Formula & Case & Method & Remark & Shift in the O K-edge absorption threshold with respect to the same atom without the defect [eV] & O K-edge XANES centroid shift (same atom, with defect minus without) [eV] \\
\hline
low-density amorphous structure of InGaZnO$_{4}$ at 4.75 grams per cubic centimetre & O atom (neighbours Ga at 1.84 Å (which has 4 O), Zn at 1.89 Å (3 O), In at 2.09 Å (4 O); 2.82 Å from the defect) at an O vacancy (charge +2; the missing O was bonded to 1 In, 1 Ga and 1 Zn; nearest metals In at 2.3 Å, Zn at 2.4 Å, Ga at 2.7 Å, Zn at 2.9 Å and Zn at 3.5 Å) & r2SCAN with half a core hole & such values missed their lab check; a learned potential made the glass; includes a lasting rearrangement of the glass & 0.18 & -0.04 \\
amorphous In-Ga-Zn oxide (In:Ga:Zn = 5:1:3) & O atom (neighbours In at 2.08 Å (which has 5 O), In at 2.16 Å (6 O), In at 2.19 Å (5 O), In at 2.33 Å (6 O); 2.54 Å from the defect) at an O vacancy (charge 0; the missing O was bonded to 3 In and 1 Zn; nearest metals Zn at 1.6 Å, In at 2.0 Å, In at 2.2 Å, In at 2.4 Å and In at 3.6 Å) & LAK with a full core hole on r2SCAN geometries & such values missed their lab check; a learned potential made the glass; it may ionize in a larger cell & -0.37 & -0.14 \\
amorphous oxide of In and Ga in the atomic ratio 1:1 & O atom (neighbours Ga at 1.81 Å (which has 4 O), In at 2.06 Å (6 O), In at 2.30 Å (6 O); 2.9 Å from the defect) at an O vacancy (charge 0; the missing O was bonded to 1 In and 2 Ga; nearest metals Ga at 1.6 Å, In at 2.2 Å, Ga at 3.1 Å, Ga at 3.7 Å and In at 3.8 Å) & r2SCAN with a full core hole & such values missed their lab check; a learned potential made the glass & -0.25 & -0.28 \\
amorphous In-Ga-Zn oxide (In:Ga:Zn = 3:1:2) & O atom (of a hydroxyl; neighbours Zn at 2.07 Å (which has 4 O), In at 2.12 Å (5 O); H at 0.981 Å; 0.98 Å from the defect) at interstitial H (charge +1; as a hydroxyl; nearest metals Zn at 2.4 Å, In at 2.7 Å, In at 2.7 Å, In at 2.7 Å and Ga at 3.4 Å) & r2SCAN with half a core hole & such values missed their lab check; a learned potential made the glass & 2.40 & 1.73 \\
amorphous In2O3 & O atom (neighbours In at 2.07 Å (which has 5 O), In at 2.08 Å (6 O), In at 2.10 Å (5 O); 2.94 Å from the defect) at an O vacancy (charge +2; the missing O was bonded to 3 In; nearest metals In at 2.4 Å, In at 2.6 Å, In at 2.8 Å, In at 3.8 Å and In at 3.9 Å) & r2SCAN with a full core hole & such values missed their lab check; a learned potential made the glass & -0.23 & -0.05 \\
amorphous In-Ga-Zn-O (In:Ga:Zn = 1:3:2) & O atom (of a hydroxyl; neighbours Zn at 1.97 Å (which has 4 O), In at 2.11 Å (6 O); H at 0.984 Å; 0.98 Å from the defect) at interstitial H (charge +1; as a hydroxyl; nearest metals Zn at 2.5 Å, In at 2.7 Å, Zn at 2.8 Å, Ga at 3.0 Å and Zn at 3.0 Å) & r2SCAN with a full core hole & such values missed their lab check; a learned potential made the glass & 2.25 & 0.87 \\
amorphous In-Ga-Zn oxide (In:Ga:Zn = 1:1:4) & O atom (of a hydroxyl; neighbours Ga at 1.94 Å (which has 5 O), Zn at 2.03 Å (4 O); H at 0.968 Å; 0.97 Å from the defect) at interstitial H (charge +1; as a hydroxyl; nearest metals Ga at 2.5 Å, Zn at 2.5 Å, Zn at 2.6 Å, Zn at 2.7 Å and In at 2.8 Å) & LAK with a full core hole on r2SCAN geometries & such values missed their lab check; a learned potential made the glass & 1.25 & 0.75 \\
amorphous Ga2O3 & O atom (neighbours Ga at 1.85 Å (which has 4 O), Ga at 1.88 Å (4 O), Ga at 1.92 Å (4 O); 2.38 Å from the defect) at an O vacancy (charge +2; the missing O was bonded to 3 Ga; nearest metals Ga at 2.4 Å, Ga at 2.4 Å, Ga at 3.0 Å, Ga at 3.2 Å and Ga at 3.5 Å) & r2SCAN with a full core hole & such values missed their lab check; a learned potential made the glass; includes a lasting rearrangement of the glass & -0.01 & -0.50 \\
amorphous In-Ga-Zn-O (In:Ga:Zn = 4:1:1) & O atom (neighbours Ga at 1.96 Å (which has 4 O), Zn at 2.01 Å (4 O), In at 2.05 Å (4 O); 1.81 Å from the defect) at an O vacancy (charge +2; the missing O was bonded to 3 In and 1 Ga; nearest metals Ga at 1.6 Å, In at 2.1 Å, In at 2.5 Å, In at 2.8 Å and In at 3.3 Å) & r2SCAN with a full core hole & such values missed their lab check; a learned potential made the glass & -0.50 & -0.41 \\
amorphous In-Ga-Zn-O (In:Ga:Zn = 4:2:3) & O atom (neighbours Ga at 1.89 Å (which has 4 O), Ga at 2.11 Å (5 O), In at 2.16 Å (5 O), Zn at 2.17 Å (4 O); 1.68 Å from the defect) at an O vacancy (charge +2; the missing O was bonded to 1 In, 1 Ga and 1 Zn; nearest metals Zn at 2.0 Å, Ga at 2.5 Å, In at 2.5 Å, Zn at 3.2 Å and Ga at 3.6 Å) & r2SCAN with a full core hole & such values missed their lab check; a learned potential made the glass & 0.12 & -0.03 \\
amorphous oxide of In and Zn in the atomic ratio 1:1 & O atom (neighbours Zn at 2.05 Å (which has 4 O), In at 2.13 Å (5 O), In at 2.13 Å (5 O), In at 2.14 Å (6 O); 2.67 Å from the defect) at an O vacancy (charge 0; the missing O was bonded to 3 In and 1 Zn; nearest metals Zn at 1.9 Å, In at 2.1 Å, In at 2.2 Å, In at 2.7 Å and Zn at 3.3 Å) & r2SCAN with a full core hole & such values missed their lab check; a learned potential made the glass; the structure isn't a minimum in HSE06; it may ionize in a larger cell & -0.68 & -0.06 \\
amorphous In-Ga-Zn oxide (In:Ga:Zn = 3:1:1) & O atom (neighbours Ga at 1.88 Å (which has 4 O), In at 2.13 Å (5 O), In at 2.20 Å (5 O), In at 2.59 Å (4 O); 2.74 Å from the defect) at an O vacancy (charge 0; the missing O was bonded to 2 In and 1 Zn; nearest metals In at 2.0 Å, Zn at 2.1 Å, In at 2.6 Å, In at 2.7 Å and Ga at 3.4 Å) & LAK with a full core hole on r2SCAN geometries & such values missed their lab check; a learned potential made the glass; it may ionize in a larger cell & -0.55 & -0.30 \\